Simulation summary

Q: What does ωB97M-V/SMD//B3LYP-D4 with no outer waters give for aqueous [ScCl2(OH)(H2O)3] (distorted octahedral, singlet)?
A: The Sc IAO atomic charge is 1.15 e, the average Cl ligand charge (IAO) is -0.57 e, the mean IAO partial charge on the H₂O ligands is 0.16 e, the partial charge on the hydroxide ligand from intrinsic atomic orbital analysis is -0.50 e and the charge of the most positive hydrogen atom in the intrinsic atomic orbital basis is 0.437 e.